triclinic Bi1 O6 Pb2 S6 Sb3 (space group P1) | r²SCAN | average distance from Bi to its 3 nearest neighbors: 2.198 angstrom